First-principles data

Task: estimate the BEEF-vdW result for rhombohedral Cs₂Rb₂BeAsP [R3m, rhombohedral].
Answer: volume 41.9 Å³/atom

Q: What does GGA-PBEsol give for Ga2Al3O8 [C2/m] (+2% biaxial strain in the (010) plane)?
A: The volume is 10.0 Å³/atom.